Computed values

We ran r²SCAN+rVV10 on a (114) slab of Be3Cu2Te4 in P-4m2 and found that its surface energy is 0.47 J/m². We ran r2SCAN on the (010) surface of Y3Ta3OsIr4PtSb6 in Pmm2 (remark: may be polar) and found that its surface energy is 1.62 J/m². When the (201) surface of BiInTe in Pnma is calculated with r²SCAN+rVV10 (remark: may be polar), the surface energy is 0.50 J/m². When a (10-2) slab of Cd5Mg3Sb8 in P1 is calculated with r²SCAN+rVV10 (remark: may be polar), the surface energy is 0.63 J/m². We ran PBEsol on a (001) slab of NbP2 in C2/m and found that its surface energy is 1.82 J/m². When a (113) slab of ZnCd2BeAs8 in C222 is calculated with r²SCAN+rVV10 (remark: may be polar), the surface energy is 0.68 J/m². When a (110) slab of AlGaZnSiN4 in I-4 is calculated with r2SCAN, the surface energy is 3.30 J/m². When the (010) surface of KZnGaAs2 in Pnma is calculated with r²SCAN+rVV10, the surface energy is 0.60 J/m². We ran r²SCAN+rVV10 on a (102) slab of GaInAg2Te4 in I-4 and found that its surface energy is 0.43 J/m². We ran r²SCAN+rVV10 on the (111) surface of Gd2CoIrB4 in P21/m and found that its surface energy is 2.23 J/m². We ran r2SCAN on a (110) slab of SnPd3Mg6 in Cmmm and found that its surface energy is 0.93 J/m². When a (211) slab of Lu2BC2 in I4/mmm is calculated with PBEsol, the surface energy is 1.76 J/m². When a (101) slab of Cd3Mg2Se5 in I-4m2 is calculated with r²SCAN+rVV10, the surface energy is 0.61 J/m². When the (103) surface of KSn2Br5 in I4/mcm is calculated with r²SCAN+rVV10, the surface energy is 0.21 J/m². When a (10-13) slab of Tc3MoSc2 in P6_3/mmc is calculated with r2SCAN, the surface energy is 2.38 J/m². We ran r2SCAN on a (100) slab of Ti3Bi2La2O12 in Aea2 and found that its surface energy is 1.24 J/m². We ran r2SCAN on a (102) slab of Ni2FeMnB3 in Pnma and found that its surface energy is 2.64 J/m². We ran r²SCAN+rVV10 on the (11-4) surface of Cs5RbIn2Bi2As2 in C2 and found that its surface energy is 0.27 J/m². When a (01-12) slab of ZrBaO3 in Pm-3m is calculated with r2SCAN, the surface energy is 1.17 J/m². When a (0001) slab of MoWS4 in P-3m1 is calculated with r²SCAN+rVV10, the surface energy is 0.18 J/m². We ran r²SCAN+D4 on a (10-17) slab of Ta2C in R-3m and found that its surface energy is 2.93 J/m². When a (010) slab of ZnCdAs4 in Pc is calculated with r²SCAN+rVV10, the surface energy is 0.74 J/m². We ran r2SCAN on a (100) slab of C2ON2 in Pbcn and found that its surface energy is 0.42 J/m². We ran r²SCAN+rVV10 on a (310) slab of CdAg2SiTe2Se2 in C2 and found that its surface energy is 0.41 J/m². We ran r²SCAN+U on a (010) slab of VTiPb2O6 in Ima2 and found that its surface energy is 0.73 J/m². When a (100) slab of Hf6Al6Ga6ScLa6Ca6SbO48 in P1 is calculated with r2SCAN, the surface energy is 1.37 J/m². We ran r2SCAN on a (0001) slab of Hf3B4Se in P-6m2 and found that its surface energy is 1.18 J/m². When a (001) slab of Nb2TaLiNa2O6 in Cmcm is calculated with r2SCAN, the surface energy is 1.09 J/m². When the (001) surface of TaPdPt2 in P21/m is calculated with r2SCAN, the surface energy is 2.04 J/m². When the (001) surface of Li2O in I41/amd is calculated with r2SCAN, the surface energy is 0.70 J/m². When a (101) slab of Ni3Si2 in P2_1/m (nonmagnetic calculation) is calculated with r2SCAN, the surface energy is 1.78 J/m². When the (110) surface of Ni3V2O8 in Cmce is calculated with r²SCAN+U, the surface energy is 1.06 J/m².